Computed values

amorphous InGaZnO4, Zn atom (bonded to 4 O at 1.92 to 2.01 Å), defect-free, quenched sample 4
functional: HSE06 on r2SCAN geometries
remark: such values missed their lab check; a learned potential made the glass; the sign means little, as η is near 1
C_Q(⁶⁷Zn): -19.2 MHz